Calculated properties

## Ni9Al2Ge in P4/mmm, +0.75% biaxial strain in the (100) plane
DFT (PBEsol) results
remark: doubtful
density of states within about 0.4 eV of the Fermi level: 0.778 states/eV per atom
spin polarisation near the Fermi level: -23.12 %

## MnFeNi6 in Cmmm
DFT (PBEsol) results
density of states within about 0.4 eV of the Fermi level: 0.843 states/eV per atom
spin polarisation near the Fermi level: -18.10 %
largest spin moment on one atom: 3.119 μB

## Lu2Ru3Fe3Si4 in P2/m
DFT (PBEsol) results
density of states within about 0.4 eV of the Fermi level: 0.788 states/eV per atom
spin polarisation near the Fermi level: -34.14 %
largest spin moment on one atom: 1.403 μB

## Al4GaP7N12 in P3m1
DFT (r2SCAN) results
density of states within about 0.4 eV of the Fermi level: 0.151 states/eV per atom

## potassium trifluoroferrate(II) (KFeF3) in P4/mmm
DFT (PBEsol) results
density of states within about 0.4 eV of the Fermi level: 0.660 states/eV per atom
largest spin moment on one atom: 3.354 μB
expt.: KFeF3 (perovskite, Pm-3m): ordered moment 4.4 μB (for Fe, neutron diffraction)

## HfZrMo2Si2 in Pmc21, +1.6% biaxial strain in the (001) plane, other dimensions held
MS2 results
density of states within about 0.4 eV of the Fermi level: 0.453 states/eV per atom

## ZnAl2P2I2 in R3m, at 1 GPa
DFT-LDA results
density of states within about 0.4 eV of the Fermi level: 0.303 states/eV per atom

## Ti2SiGe3 in C222, -2% biaxial strain in the (001) plane
DFT (PBE) results
remark: doubtful: the average over energy may be far from the value at the Fermi level itself, and can even change the other way
density of states within about 0.4 eV of the Fermi level: 0.357 states/eV per atom

## Ag2Co7Sn3 in P3m1
WC results
density of states within about 0.4 eV of the Fermi level: 1.153 states/eV per atom
spin polarisation near the Fermi level: -60.31 %
largest spin moment on one atom: 1.635 μB

## Co8Sb3As in P4mm, spins ferromagnetic
DFT (PBEsol) results
density of states within about 0.4 eV of the Fermi level: 1.317 states/eV per atom

## HfNb7N8 in Pmmm
vdW-DF-C09 results
density of states within about 0.4 eV of the Fermi level: 0.460 states/eV per atom

## Ti2V2CN in C2/m
DFT (PBEsol) results
density of states within about 0.4 eV of the Fermi level: 0.618 states/eV per atom

## NiMn2Se4 in Fd-3m
DFT (PBE) results
remark: doubtful
density of states within about 0.4 eV of the Fermi level: 0.545 states/eV per atom
spin polarisation near the Fermi level: 33.11 %
largest spin moment on one atom: 3.301 μB

## ZrNbSi2 in Pmc21
DFT (PBEsol) results
density of states within about 0.4 eV of the Fermi level: 0.469 states/eV per atom

## Sn6As3I2Cl in C2/m, at 1 GPa
DFT (PBE) results
density of states within about 0.4 eV of the Fermi level: 0.149 states/eV per atom

## Ba2LaCu2VO8 in P4/mmm
DFT (PBE) results
remark: doubtful
density of states within about 0.4 eV of the Fermi level: 0.190 states/eV per atom